compound, symmetry, method, result
MgSe (magnesium selenide), P63/mmc, r²SCAN, mean atomic volume 25 Å^3/atom
BBe2LiO4, Pnma, r²SCAN, bulk modulus B0 199 GPa